Task: estimate the r²SCAN+rVV10 result for one He atom in amorphous LaAlO3 (at one cell's bottleneck, in a ring of 2 Al, 2 La and 4 O atoms, centred 1.79 Å from the nearest atom of the undisturbed glass, closest contact He to O 2.08 Å, at the transition state) (remark: a learned potential made the glass).
Answer: net atomic charge on He (Bader) -0.04 e, max. glass-atom displacement 0.33 Å and E_strain (glass) 0.26 eV

Q: What does r²SCAN+rVV10 give for one He atom in amorphous MgSiO3 network (at one cell's bottleneck, in a ring of 1 Mg, 4 Si and 5 O atoms, centred 1.71 Å from the nearest atom of the undisturbed glass, closest contact He to O 2.12 Å, at the transition state) (remark: a learned potential made the glass)?
A: The net atomic charge on He (Bader) is -0.04 e, the max. glass-atom displacement is 0.42 Å and the E_strain (glass) is 0.30 eV.